tetragonal CaLiSb (No. 129) by PBEsol (remark: doubtful) -> average electron effective mass 0.17 mₑ